formula; space group; system; theory; remark; result
Ca-Pt-Zn compound Ca3PtZn3; #2; copper replacing zinc (9-fold site), 1 in 12; BEEF-vdW; -; near-Fermi-level density of states (DOS, window half-width ≈ 0.4 eV) 0.591 states/eV per atom
Mg-Hf-Zn compound MgHfZn; #129; (100) surface, 6.4 Å film; rev-vdW-DF2; -; near-Fermi-level density of states (DOS, window half-width ≈ 0.2 eV) 0.766 states/eV per atom
ScZrZn2; -; (010) film, about 14 Å thick ({110} on the underlying cubic axes); hybrid DFT (HSE06); -; theoretical E_gap 0.00 eV
(010) InGaNAs surface; #8; 7.4 Å film; DFT (PBEsol); -; theoretical E_gap 0.16 eV
silver copper indium telluride (AgCuIn2Te4); #121; (100) surface, 12.6 Å film; DFT-LDA; -; electron affinity χ 4.89 eV
Sr-Ca-Al compound Sr2CaAl9; #166; yttrium replacing strontium, 1 in 8; DFT (r2SCAN); -; near-Fermi-level density of states (DOS, window half-width ≈ 0.4 eV) 0.386 states/eV per atom
Sr-Ir-Zn-Sn compound SrIrZnSn; #160; (11-20) surface, 8.8 Å film; hybrid DFT (HSE06); doubtful: it includes the strain energy of another functional's geometry; specific surface energy 0.92 J m⁻²
hafnium nickel silicide (HfNi2Si2); #139; (100) surface, 5.6 Å film; DFT (PBEsol); -; specific surface energy 2.51 J m⁻²